{"compound": "HfSn3S4Se4", "space_group": "Cm", "system": "sheet, 2 layers", "method": "r2SCAN+rVV10+SOC", "electron affinity [eV]": 5.78}